{"compound": "cesium hexachloroselenate(IV) (Cs2SeCl6)", "space_group": "Fm-3m, No. 225", "system": "(1 1 0) facet, 14.5 Å film", "method": "r2SCAN", "ionization potential [eV]": 6.99}
{"compound": "lithium aluminum diselenide (LiAlSe2)", "space_group": "Pna2_1, No. 33", "system": "(0 1 0) facet, 12.4 Å film", "method": "revTPSS", "ionization potential [eV]": 6.28}
{"compound": "Pb2SnS2Te", "space_group": "P-3m1, No. 164", "system": "(11-20) facet, 4.3 Å film", "method": "r2SCAN", "ionization potential [eV]": 4.94}
{"compound": "RbZnInAs2", "space_group": "C2/m", "system": "(100) surface, 13.5 Å film", "method": "HSE06", "ionization potential [eV]": 4.02}
{"compound": "AcZnPO", "space_group": "P4/nmm, No. 129", "system": "(1 0 0) facet, 10.2 Å film", "method": "mBEEF", "ionization potential [eV]": 4.08}
{"compound": "uranyl metaborate (UB2O6)", "space_group": "C2/c, No. 15", "system": "2D sheet, 1 layer", "method": "r2SCAN+D3(BJ)", "ionization potential [eV]": 8.25}
{"compound": "KGaSe2", "space_group": "C2/c, No. 15", "system": "(0 0 1) facet, 10.7 Å film", "method": "SCAN+rVV10", "ionization potential [eV]": 5.57}
{"compound": "Ag2HgI4", "space_group": "I-42m", "system": "(101) surface, 22.6 Å film", "method": "HSE06", "ionization potential [eV]": 6.59}
{"compound": "Sb6S4Se2Te3", "space_group": "Cm", "system": "sheet, 2 layers", "method": "HSE12s", "remark": "doubtful", "ionization potential [eV]": 4.96}
{"compound": "In5GaSb6", "space_group": "C2, No. 5", "system": "(1 0 0) facet, 20.5 Å film", "method": "r2SCAN+D4", "ionization potential [eV]": 4.68}
{"compound": "BaTiS4", "space_group": "C2/c, No. 15", "system": "(0 0 1) facet, 13.9 Å film", "method": "r2SCAN+D3(BJ)", "ionization potential [eV]": 5.41}
{"compound": "corundum-type divanadium trioxide", "system": "(10-11) facet, 6.0 Å film", "method": "HSE12", "remark": "doubtful: this k-mesh is coarse for a metal", "ionization potential [eV]": 5.72}
{"compound": "Na2InGaSe4", "space_group": "I-4, No. 82", "system": "(1 0 0) facet, 6.7 Å film", "method": "HSE06", "ionization potential [eV]": 5.90}
{"compound": "CdHg4SeTe4", "space_group": "Imm2, No. 44", "system": "(0 1 0) facet, 6.8 Å film", "method": "HISS", "ionization potential [eV]": 5.55}
{"compound": "SrCoTeO5", "space_group": "C2/c, No. 15", "system": "(0 1 0) facet, 9.4 Å film", "method": "HSE06", "ionization potential [eV]": 5.69}
{"compound": "Na2SrO2", "space_group": "P-3m1, No. 164", "system": "(11-20) facet, 9.4 Å film", "method": "PBEsol", "ionization potential [eV]": 3.59}